DFT results

Ca2Au2O3 (C2/m) by r2SCAN -> density ρ 6.75 g/cm3, signed distance to the hull of all other phases (positive above) 109 meV atom⁻¹, cohesive energy of the solid 4.63 eV per atom